Computed values

ωB97X-D3(BJ) predicts that the transition state of the gas-phase oxygen transfer MoO2Br2 + CO → MoOBr2 + CO2 (singlet path) has a distance between the Mo and O atoms of the bond being broken of 1.80 Å, a Mayer bond index of the breaking Mo···O bond of 1.29, a r_C–O (forming bond) of 1.67 Å and a Mayer's bond order for the nascent carbon-oxygen bond of 0.44.
ωB97X-D3(BJ) predicts that gaseous Mo(dmae)2 (name: bis(2-dimethylaminoethoxo)molybdenum) (remark: a ground state's spin is unsure) has a center–ligand internuclear distance R(Mo–O) of 2.066 Å, a center–ligand internuclear distance R(Mo–N) of 2.238 Å, a N–Mo–N angle of 178 degrees, a θ_min(N–Mo–O) of 80 degrees, a largest nitrogen–molybdenum–oxygen bond angle of 100 degrees and an O–Mo–O angle of 180 degrees.
ωB97X-D3(BJ) gives gaseous MoOBr4⁻ (doublet, anion of: tetrabromooxomolybdenum) a Mo–O distance of 1.633 Å, a center–ligand internuclear distance R(Mo–Br) of 2.492 Å, a smallest Br–Mo–Br bond angle of 86 degrees, a widest angle at molybdenum between two Mo–Br bonds of 149 degrees and a θ(Br–Mo–O) of 105 degrees.
ωB97X-D3(BJ) predicts that gaseous Mo(acac)2 (name: bis(acetylacetonato)molybdenum) has a center–ligand internuclear distance R(Mo–O) of 2.090 Å, a smallest O–Mo–O bond angle of 87 degrees and a widest angle at molybdenum between two Mo–O bonds of 180 degrees.
ωB97X-D3(BJ) predicts that the protolytic elimination of HCl from MoO2Cl2 + CH3OH to form MoO2(CH3O)Cl in the gas phase has a distance between the newly bonded Mo and O atoms in the first product of 1.84 Å, a Mayer bond order of the new Mo-O bond in the first product of 0.94, a net atomic charge of Mo in the first product by Hirshfeld partitioning of 0.94 e, a H-Cl bond length in the second product (bond formed by the reaction) of 1.28 Å and a second-product Mayer bond order for the newly created H–Cl bond of 0.99.
PBE0-D3(BJ) gives gaseous MoO(NMe2)4 a Mo-L bond length (L bound through O) of 1.684 Å, a shortest Mo-N distance, centre to ligand of 1.960 Å, a longest Mo–N coordination distance at the Mo center of 2.020 Å, an IAO charge on the central Mo of 1.58 e and a Bader charge of the central Mo atom of 2.49 e.
ωB97X-D3(BJ) gives gaseous MoO2Cl(NH2)⁺ (doublet, cation of: amidochlorodioxomolybdenum) a center–ligand internuclear distance R(Mo–O) of 1.645 Å, a Mo–Cl distance of 2.205 Å, a Mo–N distance of 2.146 Å, a θ(Cl–Mo–N) of 112 degrees, a θ(Cl–Mo–O) of 113 degrees and a θ(N–Mo–O) of 105 degrees.
ωB97X-D3(BJ) gives the gas-phase reaction MoOCl4 + Si(OH)(CH3)(OSiH3)2 → MoO(OSi(CH3)(OSiH3)2)Cl3 + HCl (second reactant: a molecular model of a silanol beside a methyl; surface modeled: a low-k organosilicate) (remark: the new group bends back onto the metal, which a surface may not allow) a distance between the newly bonded Mo and O atoms in the first product of 1.84 Å, a Mayer bond order of the new Mo-O bond in the first product of 1.06 and a net atomic charge of Mo in the first product by Hirshfeld partitioning of 0.87 e.
B3LYP-D4/C-PCM predicts that the first transition state (TS1) along the pathway by which H3PO4 breaks the Mo–O bond of MoO2(OH)-OMoO2OH (a cluster representing MoO3) in water (3 further explicit waters, etchant at 1 mol/L, a path on which the metal first binds the new group; at this point: Mo-O forms) has a Mo–O distance to the leaving group of 1.868 Å, a magnitude of the unstable-mode frequency of 36 cm⁻¹, a length of the partially formed Mo-O bond of 3.146 Å and an angle between the forming bond and the leaving-group bond of 75 degrees.
PBE0-D3(BJ) predicts that gaseous MoO2(NEtMe)2 has a Mo-L bond length (L bound through O) of 1.692 Å, a Mo-L bond length (L bound through N) of 1.933 Å, an IAO charge on the central Mo of 1.66 e and a Bader charge of the central Mo atom of 2.54 e.
B3LYP-D4/C-PCM gives the first transition state in the aqueous cleavage of the Mo-O bond of MoO2(OH)-OMoO2OH (a cluster model of MoO3) by F⁻ (3 further explicit waters, etchant at 1 mol/L, a path on which the metal first binds the new group; at this point: Mo-F forms and H transfer) a Mo–O distance to the leaving group of 1.887 Å, a magnitude of the unstable-mode frequency of 304 cm⁻¹, a length of the partially formed Mo-F bond of 2.510 Å and an angle between the forming bond and the leaving-group bond of 75 degrees.
ωB97X-D3(BJ) gives the gas-phase reaction MoOCl4 + HOSiH2OSiH2OH → MoO(OSiH2OSiH2OH)Cl3 + HCl (second reactant: a molecular model of a pair of neighbouring silanols; surface modeled: silica) (remark: the new group bends back onto the metal, which a surface may not allow) a distance between the newly bonded Mo and O atoms in the first product of 1.84 Å, a Mayer bond order of the new Mo-O bond in the first product of 1.01 and a net atomic charge of Mo in the first product by Hirshfeld partitioning of 0.87 e.
ωB97X-D3(BJ) predicts that the gas-phase reaction MoOF4 + Si(OH)(OSiH3)3 → MoO(OH)F3 + SiF(OSiH3)3 (second reactant: a molecular model of a lone silanol; surface modeled: silica) has a distance between the newly bonded Mo and O atoms in the first product of 1.85 Å, a Mayer bond order of the new Mo-O bond in the first product of 1.08, a net atomic charge of Mo in the first product by Hirshfeld partitioning of 1.10 e, a Si-F bond length in the second product (bond formed by the reaction) of 1.58 Å, a second-product Mayer bond order for the newly created Si–F bond of 1.22 and a partial atomic charge (Hirshfeld) of the reaction-center Si in product 2 of 0.63 e.
ωB97X-D3(BJ) predicts that gaseous MoO2Me⁺ (singlet, cation of: methyldioxomolybdenum) has a center–ligand internuclear distance R(Mo–O) of 1.640 Å, a Mo–C distance of 2.056 Å, a θ_min(C–Mo–O) of 103 degrees, a largest carbon–molybdenum–oxygen bond angle of 104 degrees and an O–Mo–O angle of 105 degrees.
B3LYP-D4/C-PCM gives the first transition state in the aqueous cleavage of the Mo-O bond of MoO2(OH)-OMoO2OH (a cluster model of MoO3) by HO2⁻ (keeping its O-O bond) (3 further explicit waters, etchant at 1 mol/L, a path on which the metal first binds the new group; at this point: Mo-O forms) (remark: the vibrations don't confirm a saddle) a Mo–O distance to the leaving group of 1.874 Å, a magnitude of the unstable-mode frequency of 17 cm⁻¹, a length of the partially formed Mo-O bond of 3.240 Å and an angle between the forming bond and the leaving-group bond of 66 degrees.
ωB97X-D3(BJ) gives gaseous MoOF2 (name: difluorooxomolybdenum) a Mo–O distance of 1.648 Å, a center–ligand internuclear distance R(Mo–F) of 1.878 Å, a F–Mo–F angle of 116 degrees and a θ(F–Mo–O) of 122 degrees.